Simulation summary

r²SCAN+rVV10 run on α-cristobalite SiO2(101) surface with 4.9 single silanol groups per nm², band of the bend of OH bonded to Si (mixed with the Si-O stretch of OH bonded to Si; motion of the slab's own bonds; the higher in wavenumber of 2 such; one mode per cell) at the reacting site after the step Hf-O-H* + TiCl4 → Hf-O-TiCl3* + HCl (earlier: HfCl4 binds at O-H and loses Cl as HCl, then H2O replaces the grafted group's Cl with OH, releasing HCl (three times)), simulation cell of 1.6 nm² (remark: not checked against measurements; the product may have lower forms) finished: infrared intensity per cell for polarization perpendicular to the surface = 14 km/mol
rev-vdW-DF2 run on amorphous HfO2 with 6.7 OH/nm², band of the Hf-O stretch of OH bonded to Hf (mixed with the bend of OH bonded to Hf; 2 modes per cell) at the reacting site before the step O-H* + HfCl4 → O-HfCl3* + HCl, simulation cell of 1.2 nm² (remark: not checked against measurements; one small patch, and a learned potential made the glass) finished: infrared intensity per cell for polarization perpendicular to the surface = 51 km/mol
PBEsol run on (0001) face of beta-Si3N4 carrying 6.0 NH2 sites and 6.0 NH sites per nm², band of the Hf-N stretch of N bonded to two C and Hf (one mode per cell) at the reacting site before the step N-Hf(NH2)(NEtMe)2* + NH3 → N-Hf(NH2)2(NEtMe)* + HNEtMe (earlier: Hf(NEtMe)4 binds at N-H and loses NEtMe as HNEtMe, then NH3 replaces the grafted group's NEtMe with NH2, releasing HNEtMe), simulation cell of 1.5 nm² (remark: not checked against measurements; less sure, as it couples to atoms that were held) finished: infrared intensity per cell for polarization perpendicular to the surface = 0.1 km/mol
r²SCAN+rVV10 run on pristine W(110) slab, band of the skeletal bend at W bonded to S and 10 W (mixed with the skeletal bend at S bonded to C and three W; W-S stretch of S bonded to C and three W; one mode per cell) at the reacting site after the step EtSH → SEt* + H* (EtSH dissociates at a bond to H), simulation cell of 1.1 nm² (remark: not checked against measurements; the product may have lower forms) finished: infrared intensity per cell for polarization perpendicular to the surface = 0.0 km/mol
PBEsol run on bare hexagonal-structure La2O3(0001) slab, band of the Hf-O stretch of O bonded to Hf and three La (mixed with the La-O stretch of O bonded to Hf and three La; Hf-O stretch of O bonded to Hf and two La; one mode per cell) at the reacting site after the step HfCl4 → HfCl3* + Cl*, simulation cell of 1.2 nm² (remark: not checked against measurements; other bonds also changed, which the equation doesn't show; the product may have lower forms) finished: infrared intensity per cell for polarization perpendicular to the surface = 25 km/mol
PBEsol run on amorphous InGaZnO4 with 6.9 OH per nm², band of the umbrella of CH3 bonded to Al (one mode per cell) at the reacting site after the step O-H* + O-AlMe2* → (O)2AlMe* + CH4 (earlier: AlMe3 monomer binds at O-H and loses Me as CH4), 1.2 nm² cell (remark: not checked against measurements; one small patch, and a learned potential made the glass; another conformer than in r2SCAN+rVV10; the product may have lower forms) finished: infrared intensity per cell for polarization perpendicular to the surface = 0.5 km/mol
PBEsol run on hydroxylated α-Al2O3(0001) surface with 15.3 bridging OH groups per nm², band of the antisymmetric C-H stretch of CH3 bonded to Al (4 modes per cell) at the reacting site after the step O-SiMe3* + AlMe3 → O-AlMe2* + SiMe4 (earlier: SiMe3(NMe2) binds at O-H and loses NMe2 as HNMe2), simulation cell of 1.4 nm² (remark: not checked against measurements; the product may have lower forms; rough, from few k-points) finished: IR intensity per cell summed over both in-plane directions = 44 km/mol
r²SCAN+rVV10 run on Ru(0001), with a quarter layer of O in hcp hollows (2×2), band of the antisymmetric deformation of CH3 bonded to Al and Ru (the lower in wavenumber of 2 such; one mode per cell) at the reacting site after the step AlMe3 → AlMe2* + Me*, simulation cell of 1.0 nm² (remark: not checked against measurements; the product may have lower forms) finished: infrared intensity per cell for polarization perpendicular to the surface = 0.0 km/mol
rev-vdW-DF2 run on AlN(10-10), with one OH on each top Al and one H on each top N, band of the Al-O stretch of OH bonded to Al and Mo (one mode per cell) at the reacting site after the step O-H* + MoO2Cl2 → O-MoO2Cl* + HCl, 0.9 nm² cell (remark: not checked against measurements; the product may have lower forms) finished: infrared intensity per cell for polarization perpendicular to the surface = 16 km/mol
PBEsol run on otherwise H-covered Si(110), band of the bend of SiH bonded to three Si (4 modes per cell) beside the reacting site before the step SiH2Cl2(g) → SiH2Cl* + Cl* (at two bonded surface atoms (bare Ge and bare Ge)), 1.3 nm² cell (remark: not checked against measurements) finished: infrared intensity per cell for polarization perpendicular to the surface = 1.5 km/mol
rev-vdW-DF2 run on NH2/H-terminated GaN(10-10) (one NH2 on each surface Ga, one H on each surface N), band of the scissor of NH2 bonded to Ga and Hf (mixed with the scissor of NH2 bonded to Ga; one mode per cell) at the reacting site after the step N-H* + HfCl4 → N-HfCl3* + HCl, simulation cell of 1.0 nm² (remark: not checked against measurements; the product may have lower forms) finished: infrared intensity per cell for polarization perpendicular to the surface = 2.2 km/mol
r²SCAN+rVV10 run on bare Rh(111), band of the antisymmetric Rh-O stretch of O bonded to three Rh (2 modes per cell) at the reacting site after the step OMe* → O* + CH3* (earlier: OMe is adsorbed alone), 1.0 nm² cell (remark: not checked against measurements; the product may have lower forms) finished: infrared intensity per cell for polarization perpendicular to the surface = 0.0 km/mol
PBEsol run on (OH + H)/Ge(100)-(2×1) with one pair on every dimer and all pairs oriented alike along the row, band of the Hf-O stretch of OH bonded to Ge and Hf (mixed with the antisymmetric Hf-Cl stretch of Cl bonded to Hf; one mode per cell) at the reacting site after the step O-H* + HfCl4 → O-HfCl3* + HCl, simulation cell of 1.3 nm² (remark: not checked against measurements; the product may have lower forms) finished: infrared intensity per cell for polarization perpendicular to the surface = 1.7 km/mol
rev-vdW-DF2 run on pristine Mo(110) slab, band of the rock of CH3 bonded to Mo and Si (the 3rd highest in wavenumber of 3 such; one mode per cell) at the reacting site before the step Cl* + SiMe3* → SiMe3Cl (earlier: SiMe3Cl dissociates at its bond to Cl), simulation cell of 1.1 nm² (remark: not checked against measurements) finished: infrared intensity per cell for polarization perpendicular to the surface = 0.0 km/mol